{"formula": "a free-standing (001) film of 3 cation layers cut from tetragonal (P42/nmc) ZrO2", "case": "indexed on a 3.6 × 3.6 × 5.2 Å cell, bare", "xc": "r²SCAN+rVV10", "remark": "not checked against measurements", "interlayer spacing between cation layers 1 and 2 (numbered from the surface, averaged over both faces) [Å]": 2.657}
{"formula": "a free-standing (-111) film of 5 cation layers cut from monoclinic (P21/c) HfO2", "case": "with 3 H2O taken up on each face per 44 Å² cell", "xc": "r²SCAN+rVV10", "remark": "not checked against measurements", "interlayer spacing between cation layers 1 and 2 (numbered from the surface, averaged over both faces) [Å]": 3.131, "interlayer spacing between cation layers 2 and 3 (numbered from the surface, averaged over both faces) [Å]": 3.142}
{"formula": "unsupported 8-cation-layer (101) slab cleaved from ferroelectric o-Hf0.5Zr0.5O2 (Pca21)", "case": "polar axis along c, alternating Hf and Zr planes, 4 H2O adsorbed on each surface and 1 H⁺ transferred from the positive to the negative surface per 37 Å² cell", "xc": "r²SCAN+rVV10", "remark": "not checked against measurements", "interlayer separation Δz between cation planes 1 and 2 (plane 1 at the positive polar surface) [Å]": 1.847, "interlayer separation Δz between cation planes 2 and 3 (plane 1 at the positive polar surface) [Å]": 1.770, "interlayer separation Δz between cation planes 3 and 4 (plane 1 at the positive polar surface) [Å]": 1.855, "interlayer separation Δz between cation planes 4 and 5 (plane 1 at the positive polar surface) [Å]": 1.803, "interlayer separation Δz between cation planes 5 and 6 (plane 1 at the positive polar surface) [Å]": 1.821, "interlayer separation Δz between cation planes 6 and 7 (plane 1 at the positive polar surface) [Å]": 1.817}